Computed values

Compound	Space group	Case	Theory	Remark	Result
KZnBi	#129	neutral Zn-on-Bi antisite (Zn_Bi), 24-atom host supercell, chemical potentials taken from the elemental phases	GGA-PBEsol	doubtful	defect formation energy 1.24 eV
chalcopyrite copper gallium diselenide	-	(110) face, 5.9 Å thick film	LDA	-	surface energy 0.51 J m-2